Calculated properties

amorphous InGaZnO4 (cooled at 3 K/ps), O atom (bonded to 2 In, 1 Ga and 1 Zn; 3.79 Å from the defect) at interstitial H (charge -1; as a hydroxyl; nearest metals Ga at 2.4 Å, In at 2.5 Å, In at 2.8 Å, In at 3.2 Å and Zn at 3.3 Å) by r2SCAN meta-GGA (remark: such values missed their lab check; a learned potential made the glass; it may ionize in a larger cell; metals trap two of the electrons, and in HSE06 such forms are almost never as stable as charge +1; includes a lasting rearrangement of the glass) → quadrupole coupling C_Q of ¹⁷O -3.47 MHz, field-gradient asymmetry η 0.57